Calculated properties

The reaction [C2HN3]H* + RuO4 → [C2HN3]ORuO2(OH)* at a full inhibitor layer of 1,2,4-triazole (bound by triazole + OH* → C2H2N3* + H2O; 3.4 per nm²) on a-SiO$_{2}$ (4.1 OH/nm²) (supercell area of 1.45 nm²) was studied in r2SCAN+rVV10 (remark: not checked against measurements; one patch of a glass that a learned potential made; the slab has a lower form), where its ΔE‡ relative to the separated reactants equals 0.64 eV, its energy barrier with respect to the adsorbed state equals 1.18 eV and its ΔE$_{r}$ for forming the adsorbed products from the non-interacting reactants equals -1.63 eV.